Calculated properties

compound; symmetry; case; functional; lowest zone-center optical phonon frequency (negative if imaginary) [cm^-1]
molybdenum diselenide; -; isolated sheet, uniaxially strained in-plane by +1%, normal to a shortest lattice vector; GGA-PBE; 160.8
α-caesium lead iodide; -; under 2 GPa pressure; PET-MAD-S 1.6+D3(BJ) (machine-learned potential); 10.41
Mg4Zn3O7; R-3m; -; SevenNet-0 (machine-learned potential); 64.65
epsilon-iron monosilicide; -; under 6 GPa pressure; GGA-PBE; 213.6
rhombohedral AgBiSe2; R-3m; +3.6% uniaxial strain along [11-20]; DFT-LDA; 66.65
magnesium germanium nitride; P3m1, trigonal; -; RPBE; 157.2
BC8 silicon; -; under 3 GPa pressure; WC; 143.9
tetragonal BaC2; I4/mmm; -; GGA-PBE; 147.9